DFT results

compound	symmetry	functional	result
orthorhombic Ba3Pt2Sn3	Cmcm	r2SCAN	states at Fermi level with spin-orbit coupling 0.50 per eV per atom
monoclinic In5Ga6Sn	C2/m	r2SCAN	states at Fermi level with spin-orbit coupling 0.39 per eV per atom
cubic NdIrSi	P2_13	r2SCAN	states at Fermi level with spin-orbit coupling 0.26 per eV per atom
CaMg2Au2Al2	R-3m	r2SCAN	states at Fermi level with spin-orbit coupling 0.37 per eV per atom
FrInSe	Cmcm	r²SCAN+rVV10	states at Fermi level with spin-orbit coupling 0.02 per eV per atom
rhombohedral YHf3Al8	R3m	r2SCAN	states at Fermi level with spin-orbit coupling 0.35 per eV per atom; cohesive energy with spin-orbit coupling 4.74 eV/atom
hexagonal Nb4C2SbP	P-6m2	r2SCAN	states at Fermi level with spin-orbit coupling 0.46 per eV per atom
orthorhombic Sr2Pd3Bi3	Immm	r²SCAN+rVV10	states at Fermi level with spin-orbit coupling 0.30 per eV per atom
tetragonal ScZr2AuN	P4/mmm	r2SCAN	states at Fermi level with spin-orbit coupling 0.32 per eV per atom
tetragonal Ca2MgPt4Sn3	P-4m2	r2SCAN	states at Fermi level with spin-orbit coupling 0.51 per eV per atom
hexagonal Mg3RhSn3	P6_3/mmc	r2SCAN	states at Fermi level with spin-orbit coupling 0.27 per eV per atom
tetragonal Ti2WCo	P4/mmm	r2SCAN	states at Fermi level with spin-orbit coupling 0.68 per eV per atom; cohesive energy with spin-orbit coupling 5.53 eV/atom
ZrFeSb	P63mc	r2SCAN	states at Fermi level with spin-orbit coupling 0.35 per eV per atom
tetragonal Y2TiIr4P3	P-4m2	r2SCAN	states at Fermi level with spin-orbit coupling 0.59 per eV per atom; cohesive energy with spin-orbit coupling 5.97 eV/atom
La2Ir5P3	Ibam	r2SCAN	states at Fermi level with spin-orbit coupling 0.58 per eV per atom; cohesive energy with spin-orbit coupling 5.97 eV/atom
Ca6Ni2Bi	Immm	r2SCAN	states at Fermi level with spin-orbit coupling 0.50 per eV per atom
LaAcAg2Ge2	P-3m1	r2SCAN	states at Fermi level with spin-orbit coupling 0.11 per eV per atom
HgVS2	Pmc21	r2SCAN	states at Fermi level with spin-orbit coupling 0.18 per eV per atom
orthorhombic Ba2AuHfSe5	Cmc2_1	r²SCAN+rVV10	states at Fermi level with spin-orbit coupling 0.18 per eV per atom
cubic HfRhIrSn	F-43m	r2SCAN	states at Fermi level with spin-orbit coupling 0.37 per eV per atom
orthorhombic MoPt2Ge2Si	Pmc2_1	r2SCAN	states at Fermi level with spin-orbit coupling 0.21 per eV per atom
NiMnTaO6	P42nm	r²SCAN+U	states at Fermi level with spin-orbit coupling 0.05 per eV per atom
rhombohedral Ba8W3Re2O24	R-3m	r2SCAN	states at Fermi level with spin-orbit coupling 0.32 per eV per atom
orthorhombic PtAu5	Cmmm	r2SCAN	states at Fermi level with spin-orbit coupling 0.37 per eV per atom